First-principles data

When the (11-20) face of KTlO$_{2}$ (space group #166) (3.4 Å slab) is calculated with LAK, the electron affinity χ is 2.7 eV.
We ran PET-OMat-S (machine-learned potential) on ordered AgInTe$_{0.75}$Se$_{1.25}$ (space group #1) and found that its formation energy is -0.4 eV per atom.
We ran r2SCAN on Fe$_{5}$Pt$_{4}$Pd (space group #10) and found that its lowest q = 0 optical phonon frequency ν$_{opt}$ (minus sign if imaginary) is 44.53 cm-1.
We ran r2SCAN on the (100) face of Mg$_{2}$Rh$_{2}$Al (space group #127) (12.6 Å slab) and found that its calculated VBM–CBM gap is 0.0 eV.
We ran vdW-DF3-opt2 on a neutral In-site vacancy (site 3 of 3) in Sc$_{3}$In$_{5}$ (space group #65) (32 atoms/cell) and found that its near-Fermi-level density of states (DOS, window half-width ≈ 0.4 eV) is 0.697 states/eV per atom.
We ran optB88-vdW on Nb$_{5}$SeO (space group #65) and found that its near-Fermi-level density of states (DOS, window half-width ≈ 0.4 eV) is 0.721 states/eV per atom.
When MoIr$_{3}$ (space group #194) is calculated with r2SCAN+rVV10, the near-Fermi-level density of states (DOS, window half-width ≈ 0.4 eV) is 0.607 states/eV per atom.
When the (101) face of Sr$_{4}$Zn (space group #87) (3.7 Å slab) is calculated with WC (remark: doubtful: the gap is so narrow that the bands may be crossed or inverted), the calculated min. direct gap is 0.223 eV.
When a neutral O-site vacancy (3-fold site) in MgFeCo$_{3}$O$_{8}$ (space group #166) (26 atoms/cell) is calculated with r2SCAN (remark: doubtful: the cell isn't fully relaxed), the near-Fermi-level density of states (DOS, window half-width ≈ 0.4 eV) is 0.392 states/eV per atom, the near-E$_{F}$ spin polarization is -29.83 %, the total spin magnetic moment of the cell is 17.27 μB and the maximum local spin moment is 4.064 μB.
We ran r2SCAN on a neutral Ga-site vacancy (5-fold site) in Hf$_{3}$Cu$_{6}$Ga$_{5}$ (space group #12) (28 atoms/cell) and found that its near-Fermi-level density of states (DOS, window half-width ≈ 0.4 eV) is 0.418 states/eV per atom.
We ran HSE12s on the (10-10) face of Ti$_{3}$Ni$_{3}$Ge$_{2}$Si (space group #189) (10.7 Å slab) and found that its calculated VBM–CBM gap is 0.0 eV.
When the (110) face of B$_{2}$NP (space group #26) (5.0 Å slab) is calculated with PBEsol+D3(BJ), the electron affinity χ is 3.3 eV.
When a (101) film of Ti3Mo2Zn (about 9 Å thick ({310} on the underlying cubic axes), with Zr for the outermost Ti) is calculated with PBEsol, the mean nearest-neighbour (NN) spacing is 2.613 angstrom, the thickness t measured between outermost atomic centres is 8.021 angstrom and the distance from a substituent to the closest unsubstituted atom of the slab is 2.614 angstrom.
We ran HSE12s on a neutral Hf interstitial in Hf2TaS5Te (space group P3m1) (36-atom cell) and found that its near-Fermi-level density of states (DOS, window half-width ≈ 0.4 eV) is 0.221 states/eV per atom.
We ran SOGGA on ZrTi$_{6}$N$_{7}$ (space group #166) (remark: doubtful: it includes the strain energy of another functional's geometry) and found that its formation energy is -1.9 eV per atom.
We ran LDA on Sc$_{2}$SnSe (space group #166) and found that its calculated VBM–CBM gap is 0.0 eV.
We ran r2SCAN+rVV10 on the (100) face of RhCo$_{2}$Pt (space group #119) (7.4 Å slab) and found that its near-Fermi-level density of states (DOS, window half-width ≈ 0.2 eV) is 0.933 states/eV per atom, its near-E$_{F}$ spin polarization is -50.03 % and its maximum local spin moment is 2.203 μB.
We ran LDA on the (11-20) face of ordered Ba$_{0.5}$Ca$_{0.5}$S (space group #194) (6.2 Å slab) and found that its calculated VBM–CBM gap is 1.9 eV.
When TiGa (space group #2) is calculated with HISS, the near-Fermi-level density of states (DOS, window half-width ≈ 0.4 eV) is 0.541 states/eV per atom.
When Ag substituting for Cu in GeCu$_{2}$O$_{4}$ (space group #15) (substituted fraction x = 1/8) is calculated with HSE06, the calculated widest gap in the density of states around E$_{F}$ is 2.287 eV, the calculated HOMO-LUMO energy gap ΔE$_{HL}$ is 2.287 eV, the total spin magnetic moment of the cell is 2 μB and the maximum local spin moment is 0.762 μB.
We ran r2SCAN on a substitutional Ag atom in hexagonal close-packed Mg (substituted fraction x = 1/36) (remark: doubtful) and found that its energy of substitution is -0.2 eV.
We ran r2SCAN+SOC on a neutral Mg-site vacancy in MgZr$_{3}$Rh$_{4}$ (space group #166) (vs. pure elements, 32 atoms/cell) (remark: doubtful: it includes the strain energy of another functional's geometry) and found that its ΔE$_{f}$ is 2.0 eV.
We ran r2SCAN+rVV10 on Ru substituting for vanadium in VRh (space group #123) (substituted fraction x = 1/16) (remark: doubtful: the cells may be in different spin or electronic states, so their differences needn't come from the stated change) and found that its near-Fermi-level density of states (DOS, window half-width ≈ 0.4 eV) is 0.939 states/eV per atom.
When In$_{2}$AsBi (space group #122) is calculated with SevenNet-l3i5 (machine-learned potential), the volume is 35 Å³/atom.
When Mn substituting for vanadium in VRh$_{3}$ (space group #221) (substituted fraction x = 1/8) is calculated with r2SCAN, the energy of substitution is 0.6 eV.
We ran PBEsol on the (110) surface of Ba4Sr3Ca2 (space group C2/m) (12.5 Å film) and found that its workfunction is 2.5 eV.
We ran LDA on P substituting for In in wolframite InNbO$_{4}$ (substituted fraction x = 1/4) (remark: doubtful: it includes the strain energy of another functional's geometry) and found that its energy of substitution is 1.6 eV.
We ran r2SCAN+SOC on Pb substituting for Al (next to 8 Al and 6 Mo) in Mo4Al3 (space group I4/mmm) (1 in 15) (remark: doubtful: it includes the strain energy of another functional's geometry) and found that its energy of substitution is 2.1 eV.
We ran EAM (force field) on the (101) surface of FePt4Pd (space group P4/mmm) (10.6 Å film) and found that its surface energy is 2.6 J m⁻².
We ran LDA on the (010) surface of Au3GeSb (space group P-1) (18.7 Å film) and found that its workfunction is 4.7 eV.
When RuCo2Ni (space group P4/mmm) is calculated with PBEsol, the near-Fermi-level density of states (DOS, window half-width ≈ 0.4 eV) is 1.442 states/eV per atom, the near-E$_{F}$ spin polarization is -4.22 %, the G$_{Hill}$ is 127.9 GPa, the VRH Young's modulus is 326.1 GPa, the single-crystal elastic constant C11 is 365.9 GPa and the single-crystal elastic constant C12 is 177.6 GPa.
When Ta$_{2}$Ti$_{2}$Cu$_{3}$ (space group #156) is calculated with r2SCAN, the mass per unit volume is 10.46 g/cm3, the mean nearest-neighbour (NN) spacing is 2.535 angstrom, the unit cell dimension a is 4.889 angstrom, the cell length c is 4.970 angstrom, the average bond length from Ta to its 14 closest atoms is 2.889 angstrom and the average bond length from Ti to its 14 closest atoms is 2.888 angstrom.